* Rb4B9S9 (P-1): HSE06 computed lowest direct bandgap 4.10 eV, computed electronic band gap E_g with SOC included 4.06 eV